Task: estimate the ωB97M-V//r2SCAN+rVV10 result for MeNCH2 adsorbed on α-cristobalite SiO2(101) with 4.9 single silanols per nm² (coverage 0.61 per nm², intact) (remark: the same calculation in r2SCAN+rVV10 missed its lab check).
Answer: adsorption energy (negative if bound) -0.74 eV